* bare Ir(111), reaction [C5H14NSi]* + Hf(NMe2)4 → NMe2* + [C5H14NSi]Hf(NMe2)3* (Hf(NMe2)4 = tetrakis(dimethylamido)hafnium) at a full inhibitor layer of (dimethylamino)trimethylsilane (bound by SiMe3(NMe2) → SiC5H14N* + ½ H2; 1.9 per nm²), 1.59 nm² cell: r2SCAN+rVV10 transition-state Bader charge of the reacting Ir atom 0.05 e, transition-state Bader charge of the reacting Hf atom 2.41 e